1. amorphous In-Ga-Zn oxide (In:Ga:Zn = 5:1:3), O atom (bonded to 2 In and 2 Zn; 3.81 Å from the defect) at an O vacancy holding one H (charge +1; as H on metal; the missing O was bonded to 2 In and 2 Zn; nearest metals In at 1.9 Å, Zn at 2.0 Å, Zn at 2.4 Å, In at 2.6 Å and Ga at 3.5 Å): LAK on r2SCAN geometries (remark: such values missed their lab check; a learned potential made the glass) ¹⁷O quadrupolar coupling constant C_Q -1.37 MHz
2. monoclinic O₂Zr, complex formed by a vacant O site and a Ge-on-Zr substitution, charge -1, spin 1/2, on the O site with 3 Zr at a mean 2.09 Å, about C1 symmetry, nucleus: O with 1 Ge at 1.88 Å and 2 Zr at 2.05 to 2.16 Å, 1.88 Å from the atom with the most spin: DD-PBE0 on HSE06 geometries ¹⁷O isotropic hyperfine coupling constant -18.1 MHz, anisotropic ¹⁷O hyperfine coupling constant b (A∥ = a + 2b) -5.64 MHz, e²qQ/h for ¹⁷O -3.30 MHz, atomic spin population (Voronoi partitioning) 0.036 electrons
3. Si, complex formed by Te at a substitutional site and Ge at a substitutional site, net spin 1 μB at charge +1 and 0 μB at charge 0: HSE06 + one-dimensional multiphonon theory (remark: depends on the cell's size; from an extrapolated curve; other routes probably dominate; such values missed their lab check badly, and real capture can be far faster) electron trapping cross-section at 300 K, direct multiphonon mechanism, trap charge +1 before capture 3.6e-15 cm², electron trapping cross-section at 150 K, direct multiphonon mechanism, trap charge +1 before capture 3.5e-15 cm², electron trapping cross-section at 450 K, direct multiphonon mechanism, trap charge +1 before capture 4.3e-15 cm², direct multiphonon rate coefficient for electron capture at T = 300 K into the defect with initial charge q = +1 7.4e-08 cm³/s, Ea of the electron capture cross section around 300 K, defect initially in charge state +1 0.01 eV
4. As dangling bond (backed by one Al, one Ga and one In) with Se in place of the As near the interface of Al2O3 on As-terminated In0.5Ga0.5As(001), 1.1 Å into the In0.5Ga0.5As from interface 1, the upper As-terminated (001) face of In0.5Ga0.5As against Al2O3: HSE (remark: one site in one model) integrated spin density in charge state 0 0.00 μ_B, nearest-neighbour distance of the Se atom (Se–Al), q = 0 2.391 Å, partial charge of the selenium atom from intrinsic atomic orbitals, charge state 0 -0.27 e
5. Si0.5Ge0.5(100)-(2×1), with one Cl on each dimer atom, etch step (*Si)SiCl3 + *Ge-Cl → *Si-*Ge + SiCl4(g), where the two that stay were already bonded before the step (SiCl4 leaving, with a neighbour's Cl; once the site has reacted with 2 HCl), at the Si that starts bonded to Cl at 2.04, Cl at 2.04, Cl at 2.04 and Si at 2.38 Å, whose 2.38 Å bond breaks, 1.22 nm² cell: r2SCAN+rVV10 (remark: includes the strain of a crowded layer; one random arrangement of the alloy; so low a frequency is only rough) TS imag. freq. (lower limit) 127 1/cm
6. Si–O bond scission in Si(OH)₃-OSi(OH)₃, a molecular model of SiO₂, via acidic hydrolysis with H₃O⁺ in water, 6 further explicit waters, etchant at 1 mol/L, associative path: ωB97M-V/SMD//B3LYP-D4 (remark: this method missed its lab check; the change with temperature is unreliable; a lower path may exist; probably too high, as the hydronium must stay beside the bond) Gibbs free energy barrier at 80 °C (largest rise from the reactants or any preceding minimum) 87.6 kJ/mol, log10 of the per-bond transition state theory rate in s⁻¹ at 80 °C in 1 M etchant -0.1, Gibbs free energy barrier at 160 °C (largest rise from the reactants or any preceding minimum) 104.8 kJ/mol, log10 of the per-bond transition state theory rate in s⁻¹ at 160 °C in 1 M etchant 0.3
7. W, W-vacancy-assisted migration of W-site Au, path: the lowest for long-range travel: RPBE (remark: the same calculation in PBEsol missed its lab check) lowest eigenvalue of the saddle-point elastic dipole tensor relative to the orientation-averaged ground state (positive for lattice expansion) -3.0 eV, middle eigenvalue of ΔP = P_saddle − ⟨P_ground state⟩, with ⟨ ⟩ the average over orientations (positive for lattice expansion) 3.0 eV, highest principal value of the activation elastic dipole tensor (saddle point minus orientation-averaged ground state, positive for expansion) 6.3 eV
8. amorphous ternary oxide containing gallium and zinc in a mole ratio of 1 to 2, O atom (bonded to 3 Zn; 3.96 Å from the defect) at interstitial H (charge -1; as a hydroxyl; nearest metals Ga at 2.4 Å, Zn at 2.5 Å, Zn at 2.5 Å, Zn at 2.7 Å and Zn at 2.7 Å): r²SCAN (remark: not checked against measurements; a learned potential made the glass; metals trap two of the electrons, and in HSE06 such forms are almost never as stable as charge +1; includes a lasting rearrangement of the glass; without the cell's charged background, about 0.2 eV higher per unit of positive charge; with the core hole its sign may differ) ΔEB(O 1s, initial state) with respect to the pristine-film O average -0.68 eV, O 1s BE shift (initial state only, same atom, defective minus pristine) 0.00 eV
9. nitrogen diffusion from below toward the Ru(101̄1) surface, 1.5 N atoms/nm², from its most stable site 2.15 to 4.3 Å deep to that up to 2.15 Å deep: rev-vdW-DF2 (remark: this method missed its lab check) overall activation energy (no ZPE) 1.20 eV, shift in activation energy due to zero-point vibrations 0 eV, attempt frequency at 300 °C 5.8e+12 s⁻¹
10. GaF₃(011̄2) surface at its five-coordinated site, reaction Ga* + 3 F* + CH3CN(g) → Ga vacancy + GaF3(CH3CN)(g) at a top Ga atom (originally bonded to 5 F), 2.01 nm² cell: RPBE//r2SCAN+rVV10 (remark: not checked against measurements) overall energy of reaction per atom etched 1.41 eV
11. clean InP(110), etch step *InBr + Br2(g) → *InBr-Br + Br (on 1 P), where Br is shared with In (Br2 splitting its Br-Br bond; once the site has reacted with 1 Br2), 1.47 nm² cell: r2SCAN+rVV10 (remark: not checked against measurements; a higher saddle may lie on the way; a lower path may exist; the saddle covers only a later part of the step) activation energy referenced to the starting configuration of the path 0.59 eV, energy of the TS referenced to the separated reactants -1.85 eV
12. Ga₂O₃ in the amorphous state, Ga atom (bonded to 4 O; 3.85 Å from the defect) at interstitial H (charge +1; as a hydroxyl; nearest metals Ga at 2.4 Å, Ga at 2.4 Å, Ga at 2.8 Å, Ga at 3.0 Å and Ga at 3.3 Å): r²SCAN (remark: such values missed their lab check; a learned potential made the glass) NQCC C_Q for Ga-71 -8.9 MHz, EFG asymmetry parameter η 0.48